DFT results

[r²SCAN] sinoite (disilicon dinitride oxide), H_i, charge state -1 (remark: such values missed their lab check; the frozen core may make Si's shifts 10 to 20% too large): initial-state Si 2p core-level shift ΔEB with respect to the perfect crystal for the atom at 1.5 Å from the defect centre = -1.38 eV, initial-state Si 2p core-level shift ΔEB with respect to the perfect crystal for the atom at 2.6 Å from the defect centre = -0.70 eV, initial-state Si 2p core-level shift ΔEB with respect to the perfect crystal for the atom at 2.8 Å from the defect centre = -0.76 eV, initial-state Si 2p core-level shift ΔEB with respect to the perfect crystal for the atom at 2.9 Å from the defect centre = -0.78 eV, initial-state Si 2p core-level shift ΔEB with respect to the perfect crystal for the atom at 3.0 Å from the defect centre = -0.55 eV, initial-state Si 2p core-level shift ΔEB with respect to the perfect crystal for the atom at 4.4 Å from the defect centre = -0.86 eV
[r2SCAN+rVV10] free-standing slab model of the anatase (I41/amd) TiO2 (001) surface containing 8 cation layers, pristine surface (remark: not checked against measurements; the k-mesh can miss a band edge): depth of the bulk conduction band minimum below the mean vacuum level of the two faces = 4.69 eV
[DD-PBE0] N on O's site in amorphous In-Ga oxide (In:Ga = 1:1), at an O site originally bonded to Ga at 1.85 Å, Ga at 1.88 Å, Ga at 2.04 Å (remark: a learned potential made the glass; not checked against measurements, and a related check on crystals missed; one site in one model): transition level (+1/−1) below Ec = 0.85 eV, transition level (+1/−1) above Ev = 2.86 eV
[HSE06 + Boltzmann transport with a constant mean free path] tetragonal Zr5Te4 (I4/m), DFT-r2SCAN optimised crystal structure (remark: not checked against measurements): orbital magnetoresistance with the field perpendicular to the current (three-axis average, field × mean free path = 100 T nm) = 2.3 %, orbital magnetoresistance with the field perpendicular to the current (three-axis average, field × mean free path = 1000 T nm) = 64 %, orbital LMR at B × MFP = 100 T nm (mean of three axes) = 1.2 %, orbital LMR at B × MFP = 1000 T nm (mean of three axes) = 33 %
[RPBE//r2SCAN+rVV10] hydroxylated α-cristobalite SiO2(101) (4.9 OH/nm², single silanols), etch step (*CH2)SiF2(CH3) + HF(g) + NH3(g) → *CH3 + NH3(g) + SiF3(CH3)(g) (HF breaking the last Si-C back bond, with NH3 as the proton's relay), cell area 1.63 nm² (remark: r2SCAN+rVV10 missed its lab check on barriers; a higher saddle may lie on the way; the saddle covers only a later part of the step; the saddle covers only part of the step): reverse barrier height measured from the adsorbed product state = 2.67 eV
[scalar-relativistic r2SCAN] isolated C⁰–I⁰ atom pair, lowest-energy state found, separate α and β spatial orbitals: ⟨S²⟩ value at R = 1.1 Å = 0.76, ⟨S²⟩ value at R = 1.2 Å = 0.76, ⟨S²⟩ value at R = 1.3 Å = 0.76, ⟨S²⟩ value at R = 1.4 Å = 0.76, ⟨S²⟩ value at R = 1.5 Å = 0.76, ⟨S²⟩ value at R = 1.6 Å = 0.76
[ωB97M-V//ωB97X-D3(BJ)] the gas-phase dissociation SeMe(NCO)⁺ → SeMe⁺ + NCO (remark: not checked against measurements): 0 K dissociation energy = 2.91 eV
[r²SCAN] InGaZnO4 in the amorphous state, Ga atom (bonded to 4 O; 3.03 Å from the defect) at interstitial H (charge -1; as H on metal; nearest metals In at 1.8 Å, In at 2.0 Å, Ga at 3.0 Å, Ga at 3.0 Å and In at 3.1 Å) (remark: such values missed their lab check; a learned potential made the glass; usually not the lowest form at this charge; includes a lasting rearrangement of the glass): nuclear quadrupole coupling constant C_Q of ⁷¹Ga = 16.2 MHz, η (EFG) = 0.69